Calculated properties

4H-SiC by HISS → calculated widest gap near the Fermi level 3.696 eV, calculated gap between filled and empty levels 3.696 eV [measured: band gap = 3.26 eV (4H, indirect)]
orthorhombic SrLaSi₃ (strontium lanthanum silicide) (#63), Siᵢ⁰, supercell of 30 atoms by r2SCAN+SOC → density of states within about 0.4 eV of the Fermi level 0.479 states/eV per atom
monoclinic AcCN₂F (#11), Sb_C, 1 in every 6 substituted by r²SCAN → substitution energy 5.01 eV
tetragonal WVO₄ (tungsten vanadium oxide) (#109) by OFR2 → density of states within about 0.4 eV of the Fermi level 0.367 states/eV per atom
Pd2S3 (Pmmn) by HISS → calculated smallest direct gap 1.655 eV
orthorhombic HfSi₂C₃ (#44) by HSE → bulk modulus 198 GPa
La4PtSeS2 (P2/m), Br substituting for S (site 1 of 2), 1 in 8 by PET-MAD-S 1.6 (machine-learned potential) → substitution energy 1.82 eV
trigonal YbZn₂As₂ (ytterbium zinc arsenide) (#164) by HSE03 (remark: doubtful) → density of states within about 0.4 eV of the Fermi level 0.015 states/eV per atom
tetragonal V₂Pt₉Ag intermetallic (#123), Ir_Pt (site 1 of 4), 1 in every 18 substituted by GGA-PBEsol (remark: doubtful) → net spin moment of the cell 1.424 μB
rhombohedral Cs₃RhF₆ (cesium rhodium fluoride) (#148), Rhᵢ⁰, supercell of 30 atoms by WC → net spin moment of the cell 1 μB, largest spin moment on one atom 0.889 μB
cubic TaFeRhZn intermetallic (#216), W_Ta, 1 in every 8 substituted by PET-MAD-S 1.6 (machine-learned potential) → substitution energy 1.20 eV
trigonal Ga₆P₅Sb (#156), Va_Sb⁰, supercell of 48 atoms by r²SCAN → mean outward shift of the defect site's first shell of neighbours -0.351 Å, largest shift of a host atom 0.640 Å
orthorhombic CaLu₂O₄ (calcium lutetium oxide) (#63), Ag_Ca, 1 in every 4 substituted by GGA-PBEsol → calculated widest gap near the Fermi level 2.585 eV, calculated gap between filled and empty levels 0.209 eV
Ta4Nb2Si2C7P (P3m1), far pair by r2SCAN+SOC (remark: doubtful: it includes the strain energy of another functional's geometry) → interaction energy of the pair (negative for attraction) -1.184 eV
rhombohedral MgLaPdAg intermetallic (#160) by HSE → calculated band gap 0.00 eV
LiZnBO3 (P-1) by r²SCAN → lattice constant a 5.060 Å, lattice constant b 6.005 Å, lattice constant c 7.988 Å
rhombohedral Ba₄Pd₄LiAg₃Zn₄ (#160) by HSE → density of states within about 0.4 eV of the Fermi level 0.369 states/eV per atom, energy of mixing from BaPdAgZn and BaPdLiZn in the R3m structure -6.757 meV/atom
Cu2InGaSe2Te2 (C2), (100) surface, 14.7 Å film by SG4 → ionization potential 4.61 eV
tetragonal Hf₂In₄Ga intermetallic (#127), Va_Ga⁰, supercell of 28 atoms by LDA → density of states within about 0.4 eV of the Fermi level 0.597 states/eV per atom
cubic NbW₃ intermetallic (#225) by HSE12s+SOC → calculated band gap 0.00 eV
Ti6V2FePt3N3 (C2/m) by MACE-MPA-0 (machine-learned potential) → bulk modulus 198 GPa
beta-Mg₂Si (111) surface, slab thickness = 7.3 Å by HSE06@PBE → calculated smallest direct gap 1.790 eV [measured: bulk Mg2Si (fluorite, Fm-3m): smallest direct gap = 2.1 eV (Γ15 to Γ1 transition, from optical spectra)]
MgBe5NiO8 (Immm) by AK13 → calculated band gap 2.15 eV
monoclinic ScBi₂SbTe₆ (#6), sheet, 2-layer-thick film by rVV10 (remark: doubtful) → mean electron effective mass 0.19 electron masses